PBEsol on HSE06 geometries predicts that Fe on Ga's site next to interstitial Be in wurtzite GaN [P63mc] (charge +2, spin 5/2, about Cs symmetry, nucleus: Ga with 4 N at 1.93 to 1.95 Å, 3.2 Å from the atom with the most spin) has a quadrupole coupling eQVzz/h of ⁶⁹Ga of -5.35 MHz and a net spin on the atom (in its Voronoi cell) of 0.017 electrons.
r²SCAN with half a core hole gives an O atom (of a hydroxyl; neighbours Zn at 1.91 Å (which has 4 O), Zn at 1.95 Å (4 O), Zn at 2.07 Å (4 O); H at 1.017 Å; 1.02 Å from the defect) at interstitial H (charge +1; as a hydroxyl; nearest metals Zn at 2.2 Å, Zn at 2.4 Å, Zn at 2.5 Å, Ga at 2.7 Å and Zn at 2.9 Å) in amorphous Ga-Zn-O with Ga:Zn = 2:1 (remark: such values missed their lab check; a learned potential made the glass) a shift of the onset of the O K-edge absorption (relative to the same atom without the defect) of 2.06 eV and a shift of the centroid of the O K-edge absorption (relative to the same atom without the defect) of 1.28 eV.
ωB97X-D3(BJ) predicts that the gas-phase formation of SiHCl₂CH₃ and Ga(CH₃)₂Cl from SiHCl₃ and Ga(CH₃)₃ via ligand exchange has an activation entropy at 298 K and 1 bar (from separated reactants, singlet path) of -188.7 J/(mol K) and a zero-point contribution to the activation enthalpy (from separated reactants, singlet path) of 7.9 kJ/mol.
ωB97X-D3(BJ) predicts that the post-reaction complex of the ligand exchange IrCl₃ + AlH(CH₃)₂ → IrHCl₂ + Al(CH₃)₂Cl in the gas phase (triplet) has a Cl-Al Mayer bond order (additional bond between the two reactants) of 0.94, a total Hirshfeld charge on the first reactant's atoms of -0.25 e and a net spin population on the first reactant's atoms of 1.91.
LAK on r²SCAN geometries predicts that a Zn atom (neighbours O at 1.90, 1.93 and 2.01 Å; nearest metal Ga at 3.18 Å; 2.15 Å from the defect) at an O vacancy holding one H (charge 0; as H on metal; the missing O was bonded to 1 In, 1 Ga and 1 Zn; nearest metals Ga at 1.8 Å, Zn at 2.2 Å, In at 2.5 Å, Zn at 3.2 Å and Ga at 3.2 Å) in amorphous 1:2:1 indium-gallium-zinc oxide (remark: a learned potential made the glass; this form is never the stable one in HSE06) has a net s spin on the atom (in its PAW sphere) of 0.007 electrons, a net p spin on the atom (in its PAW sphere) of 0.013 electrons and a net d spin on the atom (in its PAW sphere) of 0.011 electrons.
HISS predicts that a V_O defect in the vicinity of the interface between Al₂O₃ and the In-terminated (001) surface of InP (5.8 Å into the amorphous Al2O3 from interface 2, the lower cation-terminated (001) face of InP against Al2O3, at a site bonded to 3 Al) (remark: one site in one model; shallow levels aren't counted; a nearby site is lower; a lower state of another sort isn't counted; a lower structure may be missing) has a stable charge with the Fermi level at the VBM of InP of 2 e and a stable charge with the Fermi level at the CBM of InP of 0.00 e.
binary-encounter-Bethe (BEB) theory on G0W0 levels//ωB97X-D3(BJ) predicts that gaseous NOI (name: iodooxonitrogen) (remark: not checked against measurements) has a total electron-impact ionization cross section at 70 eV of 8.58 Å², a total electron-impact ionization cross section at 100 eV of 8.17 Å², a total electron-impact ionization cross section at 200 eV of 6.33 Å², a total electron-impact ionization cross section at 500 eV of 3.67 Å² and a total electron-impact ionization cross section at 1000 eV of 2.22 Å².
transition-state theory on ωB97M-V//r²SCAN+rVV10 gives the ligand transfer F* + Al(C2H5)3 → C2H5* + AlF(C2H5)2, which hands C2H5 to a top La atom (originally bonded to 9 F) on LaF3(0001) (1.33 nm² cell) (remark: r2SCAN+rVV10 missed its lab check on barriers; a higher saddle may lie on the way; a lower path may exist; the products lie above the transition state) a log10 of the rate constant of crossing the barrier in s⁻¹ (from the adsorbed state, 150 °C) of -6.5, a log10 of the rate constant of crossing the barrier in s⁻¹ (from the adsorbed state, 250 °C) of -2.9 and a log10 of the rate constant of crossing the barrier in s⁻¹ (from the adsorbed state, 350 °C) of -0.4.